Calculated properties

Q: What does r2SCAN+rVV10 give for adsorption structure of SiCl2 on bare, non-hydroxylated m-HfO2(-111) (adsorbed without dissociation, 0.76/nm²) (remark: a bond of the surface opens)?
A: The net Bader charge of the adsorbate is 1.62 e and the E_vac(after adsorption) − E_vac(before adsorption) is 0.29 eV.

Q: What does LC-ωPBE-D3(BJ)/SMD//B3LYP-D4 give for the aqueous oxidation of the Ge-Si bond of GeH-Si at a corner of a ten-atom cage cut from silicon and capped with H, as on a (111) face, with Si elsewhere (a cluster model of SiGe) by H2O2 (explicit solvation by 3 extra waters, 1 molar etchant, oxidation in more than one elementary step) (remark: this method missed its lab check; the change with temperature is unreliable; ωB97M-V's barriers for Ge and SiGe are far above those from measured etch rates)?
A: The log10 of the Eyring rate constant per bond (s⁻¹) at 80 °C and 1 M etchant is -10.5.

Q: What does r2SCAN+rVV10 give for a single Mo adatom on one layer of pseudomorphic Pd on Mo(110) (remark: this method missed its lab check on metal adatoms; functionals disagree on its spin; the added element's arrangement is assumed)?
A: The adsorption energy relative to the free atom (negative = bound) is -2.669 eV.

Q: What does DFT (r2SCAN) give for an O atom (bonded to 1 In and 2 Ga; 3.22 Å from the defect) at an O vacancy holding two H (charge +2; as one H on metal and a hydroxyl; the missing O was bonded to 1 In and 2 Ga; nearest metals In at 2.0 Å, Ga at 2.2 Å, Ga at 2.2 Å, Ga at 3.2 Å and In at 3.3 Å) in amorphous oxide of In and Ga in the atomic ratio 1:1 (remark: such values missed their lab check; a learned potential made the glass; the structure isn't a minimum in HSE06)?
A: The nuclear quadrupole coupling constant C_Q of ¹⁷O is 5.40 MHz and the asymmetry parameter of the nuclear quadrupole interaction is 0.51.

Task: estimate the PBE0-D3(BJ)/SMD//B3LYP-D4 result for the aqueous cleavage of the Si-O bond of Si(OH)F2-OSiH3 (a cluster model of SiO2) by water (helped by H2PO4⁻) (3 further explicit waters, etchant at 1 mol/L, associative path) (remark: this method missed its lab check).
Answer: overall free-energy barrier ΔG‡ (25 °C, largest climb from the reactants or any earlier minimum) 35.0 kJ/mol and log10 of the Eyring rate constant per bond (s⁻¹) at 25 °C and 1 M etchant 6.7

Q: What does RPBE give for the Co_5 cluster on Ru(0001) with a 1/4 ML (2×2) O overlayer in hcp hollow sites (lowest-energy structure found, unreacted with the surface) (remark: the same calculation in r2SCAN+rVV10 missed its lab check; rests on an intact structure that is metastable against reacting with the surface)?
A: The per-atom dissociation energy of the supported cluster into isolated adatoms is 0.64 eV, the energy per metal atom referenced to the bulk phase of the metal is 0.92 eV, the binding energy per atom relative to free atoms (positive = bound) is 3.43 eV and the energy required to break up into separate 3- and 2-atom clusters on the surface is 0.95 eV.

Task: estimate the DFT (r2SCAN) result for Se on Si's site in diamond cubic Si (Fd-3m) (charge +1, 1 unpaired electron).
Answer: Se off-centering distance d_off 0.00 Å

Task: estimate the HSE06 on r2SCAN geometries result for an O atom (bonded to 1 In and 3 Zn; 2.76 Å from the defect) at an O vacancy holding one H (charge +1; as H on metal; the missing O was bonded to 1 In and 3 Zn; nearest metals Zn at 1.6 Å, Zn at 2.3 Å, In at 2.3 Å, Zn at 2.9 Å and Zn at 3.6 Å) in amorphous oxide of In and Zn in the atomic ratio 1:2 (remark: such values missed their lab check; a learned potential made the glass; includes a lasting rearrangement of the glass).
Answer: nuclear quadrupole coupling constant C_Q of ¹⁷O 2.27 MHz

Task: estimate the DD-PBE0 on HSE06 geometries result for a nearest-neighbor V_O–V_Ga pair in InGaZnO4 (IGZO) (P2/m, no. 10) (Ga and Zn ordered in rows, charge 0, spin 1/2, on the O site with 2 Ga and 2 Zn at a mean 1.99 Å, about C1 symmetry, nucleus: In with 6 O at 2.10 to 2.26 Å, 4.75 Å from the atom with the most spin).
Answer: NQCC of ¹¹⁵In 198 MHz and spin density integrated over the atom's Voronoi cell 0.000 electrons

Task: estimate the scalar-relativistic CCSD(T) result for an isolated pair of neutral F and Cl atoms (lowest electronic state found, classical scattering by the repulsive part of the potential, by centre-of-mass energy) (remark: not checked against measurements).
Answer: cross section for momentum transfer at an energy of 100 eV 2.07 Å², cross section for momentum transfer at an energy of 300 eV 1.24 Å², cross section for momentum transfer at an energy of 1000 eV 0.552 Å² and cross section for momentum transfer at an energy of 3000 eV 0.219 Å²

Q: What does detailed balance with unit sticking on r2SCAN+rVV10//rev-vdW-DF2 give for CH3CH2CH3 adsorbed on θ-CuAl2(001) with Al termination (remark: the same calculation in rev-vdW-DF2 missed its lab check on binding energies)?
A: The desorption rate constant at 200 °C, log10(k/s⁻¹) is 12.5, the desorption rate constant at 300 °C, log10(k/s⁻¹) is 12.8 and the desorption rate constant at 400 °C, log10(k/s⁻¹) is 13.0.

Q: What does ωB97M-V/SMD//B3LYP-D4 with no outer waters give for the aqueous conversion of [WF6]⁻ (octahedral, doublet) to [WF6(H2O)]⁻ (pentagonal bipyramidal, doublet) (balanced by liquid water) (remark: not checked against measurements)?
A: The ΔG⦵ at 25 °C is 30.7 kJ/mol.

Q: What does a collision-limit estimate on r2SCAN-D4//PBE0-D3(BJ) give for the gas-phase reaction NH2F → NHF + H (remark: not checked against measurements)?
A: The log₁₀ of the upper-bound high-pressure-limit rate coefficient in s⁻¹ at 200 °C is -22.7, the log₁₀ of the upper-bound high-pressure-limit rate coefficient in s⁻¹ at 300 °C is -15.8 and the log₁₀ of the upper-bound high-pressure-limit rate coefficient in s⁻¹ at 400 °C is -10.9.

Q: What does r2SCAN+rVV10//rev-vdW-DF2 give for the bond-breaking step that turns adsorbed CH3N(CH2)CH2CH2N(CH3)CH3 into adsorbed CH3N(CH)CH2CH2N(CH3)CH3 plus hydrogen adatom on Al/Ni-terminated NiAl(110) (remark: the same calculation in rev-vdW-DF2 missed its lab check)?
A: The reaction barrier measured from the adsorbed reactant is 0.67 eV.

Q: What does a collision-limit estimate on PBE0-D3(BJ) give for the gas-phase reaction BHCl2 → BCl2 + H (remark: not checked against measurements)?
A: The log₁₀ of the upper-bound high-pressure-limit rate coefficient in s⁻¹ at 200 °C is -29.6, the log₁₀ of the upper-bound high-pressure-limit rate coefficient in s⁻¹ at 300 °C is -21.5 and the log₁₀ of the upper-bound high-pressure-limit rate coefficient in s⁻¹ at 400 °C is -15.8.

Task: estimate the DFT (r2SCAN) result for CoSi2 (cobalt disilicide) (Fm-3m, no. 225) (fluorite lattice, pulled along [111], free to deform laterally and in shear) (remark: the structure may change to another form before the highest stress; past the first instability in r2SCAN).
Answer: spacing of the Si-Si neighbours stretched most by the load at 25% strain in tension 3.132 Å, spacing of the Si-Si neighbours stretched most by the load at 27.5% strain in tension 3.172 Å, spacing of the Si-Si neighbours stretched most by the load at 30% strain in tension 3.214 Å, spacing of the Si-Si neighbours stretched most by the load at 32.5% strain in tension 3.258 Å, spacing of the Si-Si neighbours stretched most by the load at 35% strain in tension 3.303 Å and spacing of the Si-Si neighbours stretched most by the load at 37.5% strain in tension 3.335 Å

Q: What does r2SCAN with HSE06 band edges give for Ta on Al's site in alpha-Al2O3 (R-3c) (in the growth that favours it most, with chemical potentials relative to the elements of -0.03 eV for Ta and -1.7 eV for Al) (remark: not checked against measurements)?
A: The defect formation energy at the valence band maximum (q = +2) is -6.23 eV, the defect formation energy at the valence band maximum (q = +1) is -1.71 eV, the defect formation energy at the valence band maximum (q = 0) is 3.89 eV, the defect formation energy at the valence band maximum (q = -1) is 10.74 eV, the defect formation energy at the valence band maximum (q = -2) is 18.60 eV and the defect formation energy at the valence band maximum (q = -3) is 27.11 eV.

Task: estimate the hybrid DFT (HSE06) result for O_i in baddeleyite (zirconia) (lowest-energy configuration for each charge state) (remark: not checked against measurements).
Answer: (0/+2) level relative to the valence band maximum 1.00 eV, pressure derivative of the (+2/0) level position above the valence-band maximum -5 meV/GPa and pressure coefficient of E_C − ε(+2/0) 2 meV/GPa

Q: What does r2SCAN+rVV10 give for a single Ru adatom on W(110) with Bi in a quarter of its top layer (remark: the adatom is metastable, as it's lower once it enters or rearranges the surface; probably depends on the cell's size; the added element's arrangement is assumed)?
A: The energy change on exchange with a surface atom is -2.120 eV.

Task: estimate the TASK on r2SCAN+rVV10 geometries result for a shorted thin-film capacitor of wurtzite-structured Al0.67Sc0.33N(0001) with Ir-terminated IrAl(001) as top and bottom electrodes (8 cation layers, cation-ordered alloy with the minority species in zigzag chains, CsCl-structured IrAl strained into lattice match with the film, sharp-interface monodomain model) (remark: the same calculation in HSE06 missed its lab check; the electrode is strained by up to 5.7%).
Answer: Φ_n (P pointing away from the interface) 2.18 eV, electron Schottky barrier height with polarization pointing toward the interface 1.67 eV, Schottky barrier for holes Φ_Bp (P away from the contact) 1.64 eV and E_F − E_V at the interface that the polarisation points towards 2.15 eV

Task: estimate the PBEsol on HSE06 geometries result for P_O in quartz (silica) (P3221, no. 154) (0 charge state, S = 1/2, symmetry close to C1).
Answer: total spin-up minus spin-down population of the O atoms 0.20 electrons, total spin-up minus spin-down population of the P atoms 0.75 electrons and total spin-up minus spin-down population of the Si atoms 0.05 electrons

Task: estimate the r2SCAN+rVV10//rev-vdW-DF2 result for the CH3 + O → CH2 + OH reaction with all species adsorbed on Pt(111) (remark: not checked against measurements).
Answer: ΔE_r (each adsorbed species calculated separately) 0.13 eV

Q: What does transition-state theory on rev-vdW-DF2//r2SCAN+rVV10 give for the reaction Hf(NMe2)4 → Hf(NMe2)3* + NMe2* (Hf(NMe2)4 = tetrakis(dimethylamido)hafnium) at a full inhibitor layer of butanethiol (bound by BuSH → C4H9S* + ½ H2; 5.6 per nm²), less one molecule per cell, on clean Cu(110) (10 Pa gas pressure, 1.08 nm² cell) (remark: not checked against measurements; a surface atom is drawn up, over an unknown barrier; from a constrained structure, not a true saddle; the inhibitors move aside, over an unknown barrier; with estimated vibrations)?
A: The base-10 logarithm of the unimolecular rate constant from the adsorbed state in s⁻¹ at 250 °C is -25.8.

Task: estimate the ωB97M-V//ωB97X-D3(BJ) result for gaseous GaH(NEtMe) (name: (ethylmethylamido)hydridogallium).
Answer: energy of the optimised cation relative to the vertically ionised molecule -1.34 eV and change in anion energy upon geometry optimization from the neutral structure -0.54 eV